Calculated properties

TiMnIrZn(110) (space group F-43m, cubic), 8.5 Å thick film by r2SCAN+rVV10 (remark: doubtful) => mean density of states in a window of roughly ±0.2 eV centred on E_F 0.411 states/eV per atom, spin polarization near the Fermi level 21.15 %, maximum local spin moment 4.065 μ_B
Nb5Ru3 (space group P4/mmm, tetragonal), neutral vacancy on the ruthenium sublattice (site 2 of 2), 32-atom host supercell by HISS => mean density of states in a window of roughly ±0.4 eV centred on E_F 0.608 states/eV per atom
TiSn2PtSe8 (space group P1, triclinic), neutral vacancy on the selenium sublattice (site 7 of 8), vs. pure elements, 24 atoms/cell by hybrid DFT (HSE06) (remark: doubtful: it includes the strain energy of another functional's geometry) => ΔE_f 1.7 eV
SnSi3(100) (space group Pmmn, orthorhombic), 6.0-Å-thick slab passivated with hydrogen by DFT (PBEsol) => E_vac − E_CBM 3.4 eV
Hf5CrN6 (space group P2/m, monoclinic), neutral nitrogen self-interstitial, 24-atom host supercell by PBEsol+DMFT => largest long-lived d-shell local moment in the paramagnetic state 1.635 μ_B, largest instantaneous d-shell magnetic moment 2.317 μ_B
Cs3PoSe (space group P-6), As substituting for Po (site 2 of 2), 1 in 6 by PBE0 (remark: doubtful) => calculated largest spacing between adjacent energy levels near the Fermi level 1.914 eV
TaNb2Al9 (space group C2/m) by DFT (PBEsol) => calculated band-gap energy 0.0 eV
Hf4FeNiAs2 (space group Pm, monoclinic) by hybrid DFT (HSE06) => mean density of states in a window of roughly ±0.4 eV centred on E_F 0.469 states/eV per atom
HgPbO3 (space group R-3) by DFT (PBEsol) => atomic volume 14 A^3/atom
TlInF3(100) (space group I4/mmm, tetragonal), 4.3 Å thick film by DFT (r2SCAN) => VBM depth below vacuum 6.7 eV
Mg2ZnO3, (001)-oriented film, thickness ≈ 13 Å, indexed as {100} in the underlying cubic cell, Cd substituted for the outermost Zn by HSE12s => calculated E_g (direct) 2.851 eV
AlB3P4 (space group R3m, rhombohedral), nitrogen at the phosphorus position (site 3 of 4), 1 of 16 replaced by DFT (r2SCAN) => a-axis length 3.319 Å, unit-cell edge length c 33.12 Å, average distance from the dopant site to its nearest neighbor 1.649 Å, atomic volume change ΔΩ/Ω_0 -3.867 %
Sr3Ti2SnO9 (space group P-3m1, trigonal), neutral antisite titanium on the strontium sublattice (site 1 of 2), 30-atom host supercell by vdW-DF-cx+U+SOC => net spin magnetisation per cell 1.998 μ_B, maximum local spin moment 1.703 μ_B, maximum on-site orbital magnetic moment (absolute value) 0.039 μ_B
Ba2SrCaTe4 (space group P2/m, monoclinic), arsenic at the tellurium position (next to 3 Ba, 2 Ca and 1 Sr), x_As = 4.17% by DFT (PBEsol) (remark: doubtful) => net spin magnetisation per cell 0.496 μ_B, maximum local spin moment 0.235 μ_B
CdZn2SeTe2(100) (space group I-4m2, tetragonal), 8.6 Å thick film by HSEsol => VBM depth below vacuum 5.8 eV
LaNi4Si (space group Cmmm, orthorhombic) by DFT (r2SCAN) => mean density of states in a window of roughly ±0.4 eV centred on E_F 0.587 states/eV per atom
ilmenite-type zinc metagermanate(10-11) (space group R-3, rhombohedral), 4.1 Å thick film by DFT (LDA) => E_vac − E_CBM 4.1 eV
CsRbAg6Te4 (space group C2/m, monoclinic) by DFT (PBEsol) => aggregate compressional wave velocity V_P 2.019 km/s, polycrystalline transverse sound velocity 1.165 km/s, Debye temperature derived from elastic moduli 117.0 K
AgGaSTe (space group Cc, monoclinic), indium at the gallium position, 1 of 8 replaced by DFT (r2SCAN) => substitutional energy 0.1 eV
RuN2 (space group Pnnm), (001) surface, 4.0 Å film by DFT (r2SCAN) => surface energy per unit area 1.8 J/m²
Cu5Sb(010) (space group C2/m, monoclinic), 3.7 Å thick film by EV93 (remark: doubtful) => mean density of states in a window of roughly ±0.2 eV centred on E_F 0.320 states/eV per atom
FeCo5Ni2(100) (space group I4/mmm, tetragonal), 3.5 Å thick film by WC => work function 4.3 eV
rock-salt GaTe (space group Fm-3m) by TASK => calculated band-gap energy 0.0 eV [expt.: GaTe (C2/m): band gap 1.66 eV (298 K)]
Cs2PdS2(010) (space group Immm, orthorhombic), 18.4 Å thick film by hybrid DFT (HSE06) => E_vac − E_CBM 2.7 eV